DFT results

PBEsol+DMFT predicts that CaCu2C2 (space group Fddd) has a calculated E_g of 0.00 eV.

HSE06 gives NaLi2BiI6 (space group R3) (biaxial ε_∥ = +1.5%, (0001) plane) a calculated lowest direct bandgap of 3.493 eV.

r2SCAN gives Sn3Si4Ge2C3 (space group Cm) a nearest-neighbor distance averaged over Ge atoms of 2.001 Å and a nearest-neighbor distance averaged over Si atoms of 2.197 Å.

PET-OMat-S (machine-learned potential) gives IrPt2Al3 (space group Cmmm) an E_form of -0.92 eV per atom.

DD-RSH-CAM predicts that BeCdZn2Se4 (space group Cm) has a calculated E_g of 2.86 eV.

r²SCAN+D3(BJ)-ATM predicts that ordered AlP0.2As0.6Sb0.2 (space group R3m) has an E_form of -0.52 eV per atom.

PBEsol predicts that GdZnAsO (space group R-3m) has an E_form of -1.84 eV per atom.

PBEsol predicts that Na2Li2SnO4 (space group C2/m) (ε = +3% along [100], all other strain components zero) has a static relative permittivity of 8.1.